{"compound": "monolayer WSSe (S side down) on graphite", "method": "r2SCAN+rVV10 with HSE06 band edges", "remark": "this method failed a lab check: a barrier's change between two contacts, against spectra", "electron barrier [eV]": 0.469, "hole barrier [eV]": 1.46}